CCCH2CC(O)O on Ir(100) / RPBE//rev-vdW-DF2 (remark: the same calculation in rev-vdW-DF2 missed its lab check) / formation energy (against CH4(g), H2O(g) and H2(g)): 7.72 eV